* CaLaMg in P4/nmm, (101) surface, ending in half a plane of Mg over CaLa: r²SCAN mean of the two principal surface stresses (tension positive) 0.7 N/m
* AgTaO$_3$ (silver tantalate) in R$\bar{3}$c, no. 167, Ta$_{\mathrm{i}}$ center: r2SCAN with HSE06 band edges free-to-bound emission linewidth at room temperature (hole capture in charge state +4) 0.50 eV
* CuAl$_3$As$_2$Se$_2$ in P$\bar{4}$m2, no. 115, Si$_{\mathrm{Al}}$ center, 1d position, fractional coordinates 0, 0, 0.5: r2SCAN with HSE06 band edges unpaired electron number in the q = +1 state 0.00, unpaired electron number in the q = 0 state 1, unpaired electron number in the q = -1 state 0.00
* zirconium telluride (Zr$_3$Te$_2$) in I4/mmm, no. 139: r2SCAN+rVV10 exfoliation energy per unit area 27.8 meV/Å^2, energy per atom required to isolate a layer from the bulk 78 meV per atom, N(E$_F$) of the monolayer 0.37 per eV per atom, single-layer work function Φ 4.20 eV, single-layer thickness (outermost atoms, center to center) 6.06 Å